Simulation summary

| formula | symmetry | theory | result |
|---|---|---|---|
| RhBa2KH8 | P-3m1 | r2SCAN shifted to the HSE06 gap | ordinary refractive index at 589 nm 2.08; refractive index for 589 nm light polarised parallel to the c-axis 2.10 |
| Rh3Mg2Ce | P-3m1 | r2SCAN meta-GGA | λ_dip (reflectance) 470 nm; R at the reflectance dip 52 % |
| Ag4Au4Sn | I4/mmm | r2SCAN meta-GGA | Ag 4d orbital occupancy per atom 9.9; mean energy of the filled silver 4d states measured from the Fermi level -4.88 eV; Au 5d orbital occupancy per atom 9.8; mean energy of the filled gold 5d states measured from the Fermi level -4.44 eV; Sn 5s orbital occupancy per atom 1.7; mean energy of the filled tin 5s states measured from the Fermi level -7.60 eV |
| MgTiAu6 | C2/m | r2SCAN meta-GGA | net magnetic moment μ 0.00 μB/atom |
| BiCdCs | P4/nmm | r2SCAN+rVV10 | density of states at the Fermi level 0.12 per eV per atom |
| Ti2CSb | R-3m | r2SCAN meta-GGA | ω_p 5.41 eV; rms band velocity at the Fermi level 4.76 ×10⁵ m/s; resistivity–mean free path product (ρλ) 8.71 ×10⁻¹⁶ Ω m²; lowest plasma frequency ω_p 3.52 eV; max. plasma freq. 6.15 eV; resistivity scaling figure of merit ρλ for the best axis 6.89 ×10⁻¹⁶ Ω m² |
| TiCuGe | P-62m | r2SCAN meta-GGA | electric field gradient V_zz at Ti -1.23 ×10²¹ V/m²; electric field gradient asymmetry η at the titanium nucleus 0.13; magnitude of C_Q(Ti) 7.36 MHz; highest-frequency Ti NQR line 1.58 MHz; electric field gradient V_zz at Cu -0.34 ×10²¹ V/m²; electric field gradient asymmetry η at the copper nucleus 0.83 |
| PuCoSrO6 | P-31c | r2SCAN+U | Co 3d orbital occupancy per atom 7.1; DOS-weighted average of E − E_VBM over occupied Co 3d states -2.32 eV; Pu 6d orbital occupancy per atom 1.6; DOS-weighted average of E − E_VBM over occupied Pu 6d states -4.05 eV; Pu 5f orbital occupancy per atom 4.7; DOS-weighted average of E − E_VBM over occupied Pu 5f states -2.24 eV |
| Pt2PdZnO6 | Cmmm | r2SCAN shifted to the HSE06 gap | calculated absorption threshold measured from the band-gap energy 0.24 eV; photon energy hν at the 10 per micron onset of direct absorption 2.79 eV; linear absorption coefficient (direct transitions, 589 nm) 0.00 per μm; ideal PCE at 0.5 μm absorber thickness (direct transitions only) 12.7 % |
| Rh4ZrMg3 | R-3m | r2SCAN meta-GGA | bulk modulus B 142 GPa |
| AcCeCs2Se4 | P2/m | r2SCAN+rVV10 | absolute value of the spin moment μ_S at the Ce site (SOC included) 1.01 μB |
| AlPt6Sc5 | Immm | r2SCAN meta-GGA | width of the energy range where the principal components of Re ε differ in sign 0.00 eV; average interband ε₂ between 800 and 2500 nm 27 |
| KSiF5 | Imm2 | r2SCAN meta-GGA | hole mass along the a-axis 9.1 m_e; b-axis hole effective mass 21 m_e |
| SnIn2Ag2S6 | C2/m | r2SCAN meta-GGA | DOS-weighted average of E − E_VBM over occupied Sn 5s states -8.01 eV; Sn 5p orbital occupancy per atom 2.0; S 3p orbital occupancy per atom 4.7; DOS-weighted average of E − E_VBM over occupied S 3p states -2.80 eV |
| SrCa2VF8 | P2/m | r2SCAN+U | volume 13.7 Å^3/atom |
| ZnPd3Zr2 | P4mm | r2SCAN meta-GGA | density of states at the Fermi level 0.49 per eV per atom |
| Fe4P3O12 | C2/c | HSE06 hybrid DFT | calculated VBM–CBM gap 0.92 eV |
| RhV | P4/mmm | r2SCAN meta-GGA | ΔE_f -0.40 eV atom⁻¹ |
| HgP2 | P2_1/c | r2SCAN meta-GGA | shear elastic modulus 30.5 GPa; Young's modulus E 78.4 GPa; transverse contraction ratio 0.29; ρ_calc 6.26 g/cc; bulk modulus 60.4 GPa; elastic anisotropy index Aᵁ 0.80 |
| Sc5Mg2Rh2Au | P4/mbm | r2SCAN meta-GGA | calculated VBM–CBM gap 0.00 eV |
| TaMn4Al | F-43m | r2SCAN meta-GGA | intensity reflection coefficient at 450 nm 58 %; intensity reflection coefficient at 550 nm 60 %; intensity reflection coefficient at 633 nm 62 %; intensity reflection coefficient at 650 nm 63 % |
| Mn2Fe3SbP6O24 | R3 | r2SCAN+U | ab-plane hole mass 8.4 m_e; c-axis hole mass m_h,c 2.4 m_e |
| Fe3W2Si | P6_3/mmc | r2SCAN meta-GGA | volume 12.6 Å^3/atom |
| AlSc3Si2 | Immm | r2SCAN meta-GGA | product of resistivity and electron mean free path along the least favourable axis 38.8 ×10⁻¹⁶ Ω m² |